{"compound": "orthorhombic calcium zirconate(001) surface", "system": "t_film = 5.6 Å", "method": "HSE03", "remark": "doubtful: it includes the strain energy of another functional's geometry", "surface energy γ [J/m2]": 1.2}
{"compound": "InAlPSb", "space_group": "P3m1", "method": "vdW-DF3-opt1", "density of electronic states g(E) within roughly 0.4 eV on either side of the Fermi level [states/eV per atom]": 0.108}
{"compound": "ordered Mg0.2Cd0.8O(100) surface", "space_group": "I-4", "system": "t_film = 7.8 Å", "method": "PBEsol", "IP [eV]": 5.6}
{"compound": "HfGaS", "space_group": "P4/nmm", "system": "neutral Ga on the S site (Ga_S), 24-atom supercell, referenced to the pure elements", "method": "LDA+SOC", "remark": "doubtful: it includes the strain energy of another functional's geometry", "defect formation energy [eV]": 2.7}